Calculated properties

According to r²SCAN, WMoAl10 [P312] has a density of states within about 0.4 eV of the Fermi energy of 0.174 states/eV per atom.
According to PBE+D3(BJ), a 2D slab of orthorhombic arsenic (1 layer) has an E_vac − E_CBM of 3.8 eV.
At the PBE level, a neutral Pt-on-Fe antisite (next to 3 Fe, 6 Ni and 3 Pt) in FePtNi [Cm] (36-atom cell) shows an avg. 1NN radial relaxation around the defect (+ outward, − inward) of 0.036 angstrom and a maximum host-atom displacement Δr_max of 0.079 angstrom.
At the PBEsol+D3(BJ) level, a (100)-oriented surface of orthorhombic Ga2S2Se [Imm2, No. 44] (5.6 Å film) shows a valence band maximum below the vacuum level of 5.9 eV.
Measurements on unstrained AlSb (F-43m) find a band gap of 1.62 eV (300 K). According to PBE, orthorhombic AlSb (aluminum antimonide) [Cmc2_1, No. 36] (under +1.2% of biaxial strain in the (11-20) plane) has a computed width of the largest electronic gap close to EF of 0.900 eV and a computed occupied-unoccupied gap of 0.900 eV.
According to PBEsol, orthorhombic O6Pb2VY [Amm2, No. 38] has an average volume per atom of 15 A^3/atom.
According to LDA, tetragonal Mg3O4Pb [I4mm, No. 107] has a conduction-band effective mass of 0.80 mₑ.
According to PBEsol, the (111) surface of Cs2SnI6 [Fm-3m] (13.3 Å film) has an average nearest-neighbor distance ⟨dNN⟩ of 3.113 angstrom, a vertical distance between the film's topmost and bottommost nuclei of 9.990 angstrom and a minimum interatomic distance of 2.858 angstrom.
According to HSE06@PBE, tetragonal Cl5K4Na [I4/m, No. 87] has a computed width of the largest electronic gap close to EF of 6.490 eV and a computed occupied-unoccupied gap of 6.490 eV.
At the PBE0@PBE level, a (001)-oriented surface of tetragonal stannous fluoride (6.1 Å film) shows an E_vac − E_CBM of 2.0 eV.
According to PBE, a (001)-oriented surface of orthorhombic Cu2NiSn [Cmcm, No. 63] (8.6 Å film) has a density of states within about 0.2 eV of the Fermi energy of 0.500 states/eV per atom.
At the r²SCAN level, a neutral C interstitial in MgY [P-6m2] (24-atom cell) (remark: doubtful: the cells may differ in a second way, such as a distortion that only some of them made, so their differences needn't come from the stated change) shows a density of states within about 0.4 eV of the Fermi energy of 1.061 states/eV per atom.
At the PBE0@PBE level, a (110) film of CsCl (about 8 Å thick) shows a valence band maximum below the vacuum level of 6.8 eV.
According to PET-OMat-S+D3(BJ) (machine-learned potential), a 2D slab of rhombohedral BiSbTe3 [R3m, No. 160] (1 layer) has an E_f of -0.1 eV/atom.
According to HSE06@PBE, a (001)-oriented surface of orthorhombic InI (indium(I) iodide) [Cmcm, No. 63] (11.7 Å film) has an E_vac − E_CBM of 3.3 eV.
At the LDA level, the (010) surface of β-Mn2V2O7 [C2/m] (12.8 Å film) shows an E_surf of 0.9 J/m^2.
According to HSE06@PBE, HfZr3O8 [I-42m] has a computed width of the largest electronic gap close to EF of 6.186 eV and a computed occupied-unoccupied gap of 6.186 eV.
According to PBE, tetragonal PbSeSn4Te4 [I4mm, No. 107] has a unit-cell edge length a of 4.518 angstrom, a cell length c of 32.12 angstrom, a density of 6.439 g cm⁻³, an average nearest-neighbor distance ⟨dNN⟩ of 3.036 angstrom and a minimum interatomic distance of 2.870 angstrom.
According to PBEsol, In substituting for Mg (site 2 of 2) in Mg6AlSn [P-6m2] (1 in 18) has a density of states within about 0.4 eV of the Fermi energy of 0.418 states/eV per atom.
At the rigid-ion Morse (force field) level, a (100)-oriented surface of monoclinic ZnSnO3 (zinc metastannate) [C2/m, No. 12] (19.0 Å film) shows an E_surf of 1.0 J/m^2.
According to r²SCAN, Ga_Zn in rhombohedral HgTe2Zn [R3m, No. 160] (1 in 7) has a substitution energy E_sub of 1.1 eV.
According to PET-OMat-S (machine-learned potential), a (11-20)-oriented surface of hexagonal AlCoN2Ti4 [P-6m2, No. 187] (7.3 Å film) has an E_surf of 2.0 J/m^2.
According to HSE06, a (11-20)-oriented surface of rhombohedral As4CdIn4S [R3m, No. 160] (4.3 Å film) has a computed energy band gap of 2.2 eV.
At the PBE level, a (001)-oriented surface of monoclinic Ge5SiTa3 [C2, No. 5] (13.5 Å film) shows a density of states within about 0.2 eV of the Fermi energy of 0.542 states/eV per atom.